First-principles data

Compound  Symmetry  Case  Theory  Result
WZrPdS6  Cm, monoclinic  -  PBE+D3(BJ)  D(E) averaged from about 0.4 eV below to about 0.4 eV above E_F 0.206 states/eV per atom
GeSi2N4  P2_1/m, monoclinic  (0 1 0) facet, t_film = 4.4 Å  hybrid DFT (HSE06)  computed band gap 1.82 eV
D019 GaFe3  -  (0001) facet, t_film = 8.2 Å  DFT (PBEsol)  E_vac − E_F 4.96 eV
ordered In0.2Ga0.8As  Imm2, orthorhombic  (1 0 0) facet, t_film = 4.1 Å  DFT (PBE)  surface energy per unit area 0.42 J/m²